{"compound": "KNa2ZnH5", "space_group": "Immm", "system": "-1.5% biaxial strain in the (001) plane, other dimensions held", "method": "PBEsol", "calculated band gap [eV]": 0.68}
{"compound": "Zn4SSe3", "space_group": "I-42m", "system": "+2% uniaxial strain along [001]", "method": "sX-LDA", "calculated band gap [eV]": 2.39}
{"compound": "Mg2CdHg4Se7", "space_group": "R3m", "method": "HSE06", "calculated band gap [eV]": 0.58}
{"compound": "K3Au3H4F2", "space_group": "Cm", "method": "PBEsol", "calculated band gap [eV]": 2.76}
{"compound": "ZrV3B4", "space_group": "Pmm2, #25", "method": "HSE06", "calculated band gap [eV]": 0.00}
{"compound": "GaSb", "space_group": "P42/mnm, #136", "expt.": "GaSb (cubic, F-43m): band gap 0.7 eV (300 K)", "method": "HSE06", "calculated band gap [eV]": 0.72}
{"compound": "ScSbV2O8", "space_group": "P2, #3", "method": "B3PW91", "calculated band gap [eV]": 3.98}
{"compound": "Sb2SiO5", "space_group": "Cmc21, #36", "method": "CAM-B3LYP", "calculated band gap [eV]": 6.76}